First-principles data

When Cu₂ZnSnS₄ (I4̄) (+2.4% biaxial strain in the (110) plane, other dimensions held) is calculated with HSE, the mean NN distance is 2.380 Å, the minimum first-shell distance around Sn is 2.435 Å and the largest Sn–ligand distance in the first coordination shell is 2.443 Å.
When CrMoP2 (P-3m1) is calculated with GGA-PBEsol, the V/N is 13.0 A^3/atom.
When orthorhombic NiGe (-1.5% uniaxial strain along [001], other dimensions held) is calculated with LDA, the average DOS within approximately ±0.2 eV of the Fermi level is 0.277 states/eV per atom.
When GaBN₂ (P4̄m2) is calculated with LDA, the theoretical Eg (direct) is 3.574 eV.
When Gd₆CoTe₂ (P6̄2m) (-2% uniaxial strain along [0001]) is calculated with HSE (remark: doubtful), the theoretical band-gap energy is 0.00 eV.
We ran rev-vdW-DF2 on Bi2WO6 (Aea2) (+1% biaxial strain in the (100) plane) and found that its theoretical band-gap energy is 2.45 eV.
When ordered ZrNBr₀.₂₅Cl₀.₂₅I₀.₅ (Aem2) is calculated with rev-vdW-DF2, the relative energy E_rel (reference: Fmm2 ordering) is -5.960 meV per atom.
When MgY₂Ag (I4̄m2) is calculated with r²SCAN, the V/N is 25.8 A^3/atom.
When ordered Ga₀.₈Al₀.₂P (I4̄m2) is calculated with CHGNet 0.3.0 (machine-learned potential), the V/N is 20.9 A^3/atom.
We ran PET-MAD-S 1.6 (machine-learned potential) on ordered Cs₀.₅Rb₀.₅F₂ (I4₁/amd) and found that its VRH shear modulus G is 9.62 GPa, its VRH Young's modulus is 24.18 GPa, its maximum phonon frequency at Γ (simulation cell) is 423.2 cm^-1, its relative energy E_rel (reference: Cmmm ordering) is -7.073 meV per atom, its Hill-averaged Poisson ratio is 0.258 and its longitudinal sound velocity vl (polycrystalline) is 2.721 km/s.
We ran PET-MAD-S 1.6+D3(BJ) (machine-learned potential) on YHBrI (P3̄m1) and found that its wavenumber of the lowest-lying optical phonon at the Brillouin zone centre (negative if imaginary) is 18.41 cm^-1.
When IrAl8 (I4/mmm) (at 20 GPa) is calculated with LAK, the average DOS within approximately ±0.2 eV of the Fermi level is 0.365 states/eV per atom.